At the r²SCAN+rVV10 level, a free-standing (-111) film of 6 cation layers cut from monoclinic (P21/c) ZrO2 (bare, doped with 2 Lu for Zr and 1 O vacancy per 44 Å² cell, dopants in the outermost cation layer) (remark: this method missed its lab check) shows a segregation energy from the film's middle (negative if favorable) of -0.799 eV per Lu.
According to PBEsol on r²SCAN+rVV10 geometries, a t-HfO₂ (101) slab in vacuum (P42/nmc, 6 cation layers) (Lu one cation layer below the outermost, 2 Lu-for-Hf substitution and 1 missing O per 45 Å² cell, nothing adsorbed, axes of the 3.6 × 3.6 × 5.2 Å cell) (remark: the same calculation in r2SCAN+rVV10 missed its lab check; the doped film is only metastable; includes the doped film's leaving its phase with the dopants in the middle) has a segregation energy from the film's middle (negative if favorable) of -0.112 eV per Lu.